First-principles data

HfSn2S5Se (Cm) by rev-vdW-DF2 -> atomic volume 23.5 Å3/atom